formula & case & functional & remark & free-surface segregation energy from a substitutional site in bulk Rh (negative if bound) (solute at its most stable site on either fracture surface) [eV] \\
\hline
F at the fcc Rh Σ7 (321)[1̄11] symmetric tilt GB & solute coverage of one atom per 0.81 nm² & DFT (r2SCAN) & not checked against measurements; the host has moments that may be an artifact & -4.29 \\